First-principles data

crystal; symmetry; case; theory; computed energy of the lowest unoccupied state relative to the highest occupied state [eV]
In₆PAs₅; #146; neutral As on the In site (site 4 of 4), 48-atom cell; DFT (r2SCAN); 0.199